Computed values

1. BaMoS4 (I41/a): r²SCAN formation energy from the elements -1.2 eV/atom
2. LiMoC2 (R-3m): r2SCAN+rVV10 (remark: doubtful: it includes the strain energy of another functional's geometry) formation energy from the elements 0.5 eV/atom
3. ordered Sn0.2Si0.3Ge0.5 (C2): LDA (remark: doubtful: it includes the strain energy of another functional's geometry) formation energy from the elements 0.0 eV/atom
4. NbWTe4 (Cm): r²SCAN (remark: doubtful: it includes the strain energy of another functional's geometry) formation energy from the elements -0.3 eV/atom
5. SnSi4C3Ge2 (Cm): PET-OMat-S (machine-learned potential) formation energy from the elements 0.2 eV/atom
6. ordered K0.25Na0.75Ta0.5Nb0.5O3 (P-4m2): LAK (remark: doubtful: it includes the strain energy of another functional's geometry) formation energy from the elements -2.9 eV/atom
7. W6C5 (C2/m): r2SCAN+rVV10 (remark: doubtful: it includes the strain energy of another functional's geometry) formation energy from the elements 0.1 eV/atom
8. SnGeS4 (P2/m): LDA (remark: doubtful: it includes the strain energy of another functional's geometry) formation energy from the elements -0.4 eV/atom
9. ordered Hf0.75Zr0.25Ge0.5Si1.5 (C2): GGA-PBEsol formation energy from the elements -0.6 eV/atom
10. Pt3Hg (Pm-3m): optB88-vdW formation energy from the elements -0.1 eV/atom
11. Nb2AlN3 (C2/m): r²SCAN (remark: doubtful: it includes the strain energy of another functional's geometry) formation energy from the elements -1.2 eV/atom
12. CdAu3P6 (C2): PBE+D3 (remark: doubtful: it includes the strain energy of another functional's geometry) formation energy from the elements -0.1 eV/atom
13. TaFe3 (Fm-3m): PET-OMat-S (machine-learned potential) formation energy from the elements -0.1 eV/atom
14. CoPtNi (P3m1): MACE-MPA-0 (machine-learned potential) formation energy from the elements 0.0 eV/atom
15. NbW2S4Se2 (Cm), sheet, 1 layer: PBE+D3(BJ) formation energy from the elements -0.8 eV/atom
16. ordered SnS0.5Se1.5 (Cm): LDA (remark: doubtful: it includes the strain energy of another functional's geometry) formation energy from the elements -0.4 eV/atom